Calculated properties

- tetragonal Sc2TiAuO (P4/mmm, no. 123): r2SCAN real part of the dielectric function at 633 nm 3.9, imaginary part of the dielectric function at 633 nm 20